First-principles data

ordered FeGe0.25Si0.75 (R3), (0001) in-plane biaxial strain of +2% | PBEsol | energy difference ΔE with respect to the unstrained lattice 12.10 meV atom⁻¹ | mean in-plane stress σ_∥ (positive = tensile) 8.512 GPa
VTiHf2O8 (Cm), (100) in-plane biaxial strain of -1% | SevenNet-0 (machine-learned potential) | energy difference ΔE with respect to the unstrained lattice 1.822 meV atom⁻¹ | mean in-plane stress σ_∥ (positive = tensile) -2.191 GPa